First-principles data

3C-silicon carbide, Cu_{i}, charge +1
functional: PBEsol (partly with r²SCAN force constants) + T-matrix
remark: not checked against measurements; the defect's scattering is probably a little low; a charged defect's resonance can depend on the cell's size
minimum resonant phonon-scattering frequency, sharp or broad, from the phase shifts δ(ω): 4.8 THz

C (Fd-3m), interstitial Si, neutral, 2 unpaired electrons
functional: r²SCAN + T-matrix
remark: not checked against measurements; leaves out scattering by the defect's spin or reorientation
minimum resonant phonon-scattering frequency, sharp or broad, from the phase shifts δ(ω): 9.3 THz